crystal; space group; system; functional; remark; result; observed
ZrCoPt2; -; (100) film, about 8 Å thick ({110} on the underlying tetragonal axes), with Ni for the outermost Co; DFT (PBEsol); -; workfunction 4.40 eV; -
Cu3RuY4 (110) surface; P4/mmm; slab thickness = 12.0 Å; r2SCAN meta-GGA; -; "average nearest-neighbor distance 2.867 Å; film thickness (nucleus to nucleus) 9.861 Å; shortest interatomic distance 2.753 Å"; -
WTa2ZrC4 (100) surface; I-4m2; slab thickness = 4.5 Å; HSE06 hybrid DFT; -; workfunction 2.96 eV; -
MgLa2ZrO6; P21/c; (010) surface, 5.8 Å film; MACE-MPA-0 (machine-learned potential); -; E_surf 0.97 J m-2; -
Cd5Zn3Hg2S4Se6; Cm; -; DFT (PBEsol); doubtful: the gap is so narrow that the bands may be inverted; hole eff. mass (directional harmonic avg.) 0.130 m_e; -
AlPt2Co3; -; slab model of the (110) surface, thickness ≈ 8 Å, indexed as {110} in the underlying tetragonal cell, Mn substituted for the outermost Al; r2SCAN meta-GGA; -; calculated band gap 0.00 eV; -
KNiAu3C6N6; P312; -; HSE06 hybrid DFT; -; "calculated largest Eg near the Fermi energy 2.932 eV; calculated HOMO-LUMO gap 2.932 eV; maximum atom-resolved spin moment 1.723 Bohr magnetons"; -
Ga3FeLa3Ge2; P-62m; -; HSE06 hybrid DFT; doubtful: it includes the strain energy of another functional's geometry; formation energy per atom -0.52 eV per atom; -
SnAg2Te3 (010) surface; Fdd2; slab thickness = 13.5 Å; HSE06 hybrid DFT; doubtful: it includes the strain energy of another functional's geometry; E_surf 0.27 J m-2; -
TlSbTeO6 (11-20) surface; P312; slab thickness = 10.6 Å; HISS; -; calculated band gap 3.93 eV; -
CoHf2N2; Fmmm; -; DFT (PBEsol); -; "density of states within about 0.4 eV of the Fermi energy 0.358 states/eV per atom; maximum atom-resolved spin moment 0.000 Bohr magnetons; spin polarisation near the Fermi level -3.92 %"; -
Ti3Tl3Cs6Br16Cl2; Cm; middle impurity pair; r2SCAN meta-GGA; -; "M_tot per cell 3 Bohr magnetons; maximum atom-resolved spin moment 0.909 Bohr magnetons"; -
Zn4Hg3CdS8; P3m1; -; HSE06 hybrid DFT; -; "calculated largest Eg near the Fermi energy 1.297 eV; calculated HOMO-LUMO gap 1.297 eV"; -
Ruddlesden–Popper Ti2Sr3O7; -; hafnium at the strontium position (9-fold site), x_Hf = 16.7%; HSE06 hybrid DFT; doubtful: the moment doesn't fit the electron count, so bands are partly filled on this k-mesh; "calculated largest Eg near the Fermi energy 3.679 eV; calculated HOMO-LUMO gap 0.000 eV; M_tot per cell 1 Bohr magnetons; maximum atom-resolved spin moment 0.366 Bohr magnetons"; undoped Ti2Sr3O7 (layered perovskite, I4/mmm): band gap = 3.2 eV
InPdTi6; Pm-3; platinum at the palladium position, 1 out of 4; DFT (PBEsol); -; substitution energy -1.20 eV; -
Ir2CoZn; P4mm; (110) surface, 5.7 Å film; DFT (PBEsol); -; workfunction 5.16 eV; -
half-Heusler RuHfSb (110) surface; -; slab thickness = 17.7 Å; HSE06 hybrid DFT; -; calculated band gap 0.00 eV; -
AlB2-type MgB2; P6/mmm; lutetium at the magnesium position, 1 out of 24; r²SCAN+D4; -; density of states within about 0.4 eV of the Fermi energy 0.206 states/eV per atom; -
Al4Pd3Ca2Ge; P-4m2; silicon at the aluminum position (site 3 of 3), x_Si = 25%; r2SCAN meta-GGA; -; "cell parameter along the c axis 10.78 Å; mean distance between the dopant and its 5 nearest neighbours 2.506 Å; relative change in mean atomic volume -2.243 %"; -
SnLu4Ge3O14; R-3m; -; DFT (PBEsol); -; "median energy of optical excitations 9.048 eV; formation energy referenced to the Fd-3m phases of Lu2Sn2O7 and Lu2Ge2O7 3.700 meV atom⁻¹; hole eff. mass (directional harmonic avg.) 1.571 m_e"; -
Zn2Cd3S5 (100) surface; C2; slab thickness = 17.9 Å; DFT-LDA; -; ionization energy 6.00 eV; -
Sc8P2As2Bi3Sb; C2/m; -; PET-OMat-S (machine-learned potential); -; "speed of sound (shear waves, polycrystal) 2.440 km s⁻¹; Debye temperature from elastic constants 284.1 K"; -
fluorite-type In2Pt; -; magnesium at the indium position, 1 out of 16; HSE06 hybrid DFT; -; density of states within about 0.4 eV of the Fermi energy 0.354 states/eV per atom; -
Ag3RuSc4 (110) surface; P4/mmm; slab thickness = 11.5 Å; r2SCAN meta-GGA; -; "average nearest-neighbor distance 2.805 Å; film thickness (nucleus to nucleus) 9.514 Å; shortest interatomic distance 2.599 Å"; -
Al2Bi2BaO7; R32; -; HSE06 hybrid DFT; -; formation energy per atom -2.29 eV per atom; -
CoRh2LaB; P4/mmm; -; vdW-DF-cx; -; "density of states within about 0.4 eV of the Fermi energy 0.619 states/eV per atom; spin polarisation near the Fermi level -45.83 %; maximum atom-resolved spin moment 0.676 Bohr magnetons"; -
MnCa2O4; -; slab model of the (010) surface, ca. 14 Å thick, in the ordered crystal's own setting; TASK; -; magnetic moment per atom 0.43 Bohr magnetons per atom; -
AlTiNbO6; Cc; Cd substituting for Al, 1 in 4; BEEF-vdW; doubtful: it includes the strain energy of another functional's geometry; substitution energy 5.83 eV; -
MgNi6AsP3; Amm2; -; MACE-MPA-0 (machine-learned potential); -; "Hill shear modulus 44.05 GPa; E_VRH 119.9 GPa; Γ-point frequency of the computational cell's topmost phonon branch 355.2 1/cm; formation energy referenced to the P-6m2 phases of MgNi6As4 and MgNi6P4 -7.628 meV atom⁻¹; Hill-averaged Poisson ratio 0.361; longitudinal wave velocity of the polycrystalline aggregate 5.498 km s⁻¹"; -
TiZr2Si2; P4/mbm; vanadium at the titanium position, 1 out of 6; HSE06 hybrid DFT; -; density of states within about 0.4 eV of the Fermi energy 0.610 states/eV per atom; -
HfTiV10; C2/m; -; HSE06 hybrid DFT; doubtful: the cell and its end members may not have kept one structure; formation energy referenced to the Cmmm phases of TiV5 and HfV5 1.896 meV atom⁻¹; -
ZnPt5Co4; P4/mmm; -; DFT-LDA; -; formation energy per atom -0.13 eV per atom; -